DFT results

Br substituting for S (next to 1 Cd and 3 Zn) in CdZnS2 in P3m1 (1 in 18) was studied in r2SCAN, where its theoretical largest E$_g$ near the Fermi energy equals 1.797 eV and its theoretical energy separation between the highest filled and lowest empty states equals 0.000 eV. the (100) rutile VO$_2$ surface in P4$_2$/mnm (film thickness 6.8 Å) was studied in PBEsol, where its magnetic moment per atom equals 0.33 μ_B/atom. The (110) surface of Si2N2O in Cmc21 (4.7 Å film) was studied in PBEsol, where its mean distance to the closest neighbouring atom equals 1.637 Å, its film thickness (nucleus to nucleus) equals 3.082 Å and its smallest interatomic separation equals 1.608 Å. the (001) AgTaS$_3$ surface in Pnma (film thickness 12.3 Å) was studied in HSE06@PBE, where its theoretical band gap equals 1.43 eV. Within LDA, CoC$_2$N$_2$S$_2$ in C2/m is found to have a magnetic moment per atom of 0.14 μ_B/atom. Within PBEsol, the (010) surface of BeCd2SSe2 in Imm2 (18.4 Å film) (remark: doubtful: it includes the strain energy of another functional's geometry) is found to have a surface energy of 0.39 J m⁻². LuScTi$_2$O$_7$ in C2 was studied in SevenNet-l3i5 (machine-learned potential), where its shear modulus (VRH average) equals 44.35 GPa, its E$_{VRH}$ equals 119.6 GPa and its Voigt-Reuss-Hill Poisson ratio ν$_{VRH}$ equals 0.348. Within r2SCAN, In in I4/mmm is found to have an average DOS within approximately ±0.2 eV of the Fermi level of 0.432 states/eV per atom and an average band velocity magnitude at E$_F$ of 15.41 10⁵ m/s. Br substituting for Se (site 5 of 5) in Nb4S3Se5 in P3m1 (1 in 15) was studied in PBE+D3(BJ), where its lattice parameter a equals 3.378 Å, its c lattice constant equals 24.04 Å, its mean distance between the dopant and its 3 nearest neighbours equals 2.656 Å and its volume change per atom equals 0.942 %. Within WC, Pb3CdSn2TeSe5 in Cmmm is found to have an average DOS within approximately ±0.4 eV of the Fermi level of 0.091 states/eV per atom. A nanosheet of HfZr$_2$SeS$_5$ was studied in PBE (remark: doubtful: it includes the strain energy of another functional's geometry), where its ΔE$_f$ equals -1.52 eV/atom. Within PBEsol, a neutral N-on-C antisite in Nb3CN2 in P-6m2 (24-atom cell, from the pure elements) is found to have a formation energy E$_f$ of -2.22 eV. Within MACE-MPA-0 (machine-learned potential), TaNbN2 in Pmm2 is found to have a shear modulus (VRH average) of 174.5 GPa and an E$_{VRH}$ of 458.5 GPa. Within PBE+D3(BJ), a nanosheet of Hf$_2$ZrS$_6$ in P$\bar{3}$1m (number of layers: 1) is found to have a cleaving energy of 0.40 J m⁻². A (001)-cut slab of TaC (~11 Å thick, outermost Ta replaced by Nb) was studied in PBE, where its electron work function equals 3.58 eV. α-Al$_2$O$_3$ in R$\bar{3}$c was studied in PW91, where its theoretical band gap equals 5.90 eV. In experiments on it, the band gap is 8.8 eV (α, 300 K). Within PBEsol, TiSiN$_2$O in Cc is found to have a lattice parameter a of 9.570 Å, a lattice parameter b of 5.816 Å, a c lattice constant of 5.095 Å, a ρ$_{calc}$ of 2.810 g/cm^3, a mean distance to the closest neighbouring atom of 1.717 Å and an angle between the a and c axes of the conventional cell of 90.14 deg. Within r2SCAN+D3(BJ), the $\mathrm{Ta_{Zr}}$ defect in Zr$_2$TiSe$_6$ in C2/m (1 in every 6 substituted) is found to have a lattice parameter a of 13.82 Å, a lattice parameter b of 3.675 Å, a c lattice constant of 8.824 Å, a mean distance between the dopant and its 6 nearest neighbours of 2.592 Å and a volume change per atom of -1.771 %. Within r2SCAN+rVV10, a nanosheet of SnBiSbTe$_4$ in R3m (2 layers thick) (remark: doubtful) is found to have a conduction band minimum below the vacuum level of 4.38 eV. the (010) SnGeTe$_2$ surface in Cm (film thickness 6.4 Å) was studied in r2SCAN (remark: doubtful: it includes the strain energy of another functional's geometry), where its surface energy equals 0.34 J m⁻². Within HSE06, InAlN$_2$ in R$\bar{3}$m is found to have a theoretical minimum direct band gap of 3.317 eV. In the lab, Al0.5In0.5N (alloy, wurtzite, P63mc) shows an optical gap of 2.56 eV (film, sputtered on sapphire, degenerate n-type 10^20-10^21 cm-3, Burstein-Moss shifted). Within PBE, the (11$\bar{2}$0) CuAl$_3$ surface in R$\bar{3}$m (film thickness 4.3 Å) is found to have an average DOS within approximately ±0.2 eV of the Fermi level of 0.408 states/eV per atom. The $\mathrm{Pb_{In}}$ defect in Sc$_3$In$_2$N$_5$ in C2/m (1 in every 6 substituted) was studied in PBEsol (remark: doubtful), where its net spin magnetisation per cell equals 0.021 μB and its highest spin magnetic moment among all atomic sites equals 0.004 μB. W3Au in Fm-3m was studied in PBE, where its theoretical band gap equals 0.00 eV.